Computed values

monoclinic La4Ni2Zn3 (C2/m) / r²SCAN / volume 23.1 Å³/atom
monoclinic YNMO (C2/m) / HSE06 / calculated least direct gap 3.16 eV
Sr2Pd21As6 (Fm-3m) / r²SCAN / colour CIELAB (L*) 78 / colour CIELAB (a*) 1 / colour CIELAB (b*) 8 / colour CIELAB (C*) 8
orthorhombic TaNiPt4 (Cmmm) / r²SCAN / quadrupole coupling size (Ni) 17.0 MHz / highest NQR line (Ni) 8.57 MHz
SrPtSnGe2 (I4mm) / r²SCAN / colour CIELAB (L*) 76 / colour CIELAB (a*) 0.00 / colour CIELAB (b*) 1 / colour CIELAB (C*) 1
tetragonal Hf3ZrZn2 (P4/mmm) / r²SCAN / interband ε2 (3 eV) 16 / interband ε2 (5 eV) 7.2
monoclinic Mg2Sn2Bi (P21/m) / r2SCAN+rVV10 / width of hyperbolic range 0.00 eV / mean interband ε2 from 800 to 2500 nm 57
cubic LiMgPtGe (F-43m) / r²SCAN / mean Bader basin volume (Li) 3.3 Å³ / mean Bader basin volume (Mg) 5.7 Å³ / mean Bader basin volume (Pt) 29.7 Å³ / mean Bader basin volume (Ge) 20.8 Å³
rhombohedral K3Y3TiS8 (R-3m) / r2SCAN+rVV10 / distance to the next valence band 0.00 eV
Nb3Al3N (Fd-3m) / r²SCAN / interband ε2 (3 eV) 20 / interband ε2 (5 eV) 9.9
orthorhombic Sc3ZnO (Cmcm) / r²SCAN / calculated band gap 0.00 eV
tetragonal Rb2SnI2Br2 (I4/mmm) / r2SCAN+rVV10 / calculated least direct gap 1.17 eV / calculated band gap with spin-orbit coupling 0.99 eV